Calculated properties

Task: estimate the r2SCAN+rVV10 result for perovskite CrInO₃.
Answer: elongation of the equilibrium morphology 1.004, particle flatness (Wulff model) 1.08, weighted surface energy γ̄ (Wulff shape) 1.84 J m⁻² and ΔEf (5 nm particle) -2.008 eV atom⁻¹

Q: What does the study of adsorption in BEEF-vdW (on RPBE's structures) give for a C₃Cr₂Ta₂(311̄) slab (C2/m)?
A: The BEEF-vdW error estimate for E_ads(H) is 0.10 eV.

Task: estimate the r2SCAN+rVV10 result for Cs₂HIS (P2₁/m).
Answer: rigidity modulus 9 GPa and modulus of elasticity 22 GPa

Q: What does HSE06 hybrid DFT give for Bi3GaO6 (Cmc21)?
A: The theoretical smallest valence-to-conduction band separation at the same k-point is 4.04 eV, the theoretical band gap in the presence of spin-orbit coupling is 3.14 eV, the ρ is 8.34 g/cm^3 and the signed distance to the hull of all other phases (positive above) is 64 meV atom⁻¹.

Task: estimate the r2SCAN+rVV10 result for spinel CuInS₄Sn (Imma).
Answer: heat of formation -0.62 eV atom⁻¹

Q: What does r2SCAN+rVV10 give for a Bi₃Ca₁₀Pb₃(0001) slab (P6̄2m)?
A: The surface energy is 0.64 J m⁻².

Q: What does r2SCAN+U give for the neutral Va_V defect in O₄V₂Zn (I4₁/a)?
A: The vacancy-induced change in total magnetic moment is 1 μ_B.

Q: What does r2SCAN meta-GGA give for CeHf₇O₁₆ (P1)?
A: The heat of formation is -3.75 eV atom⁻¹.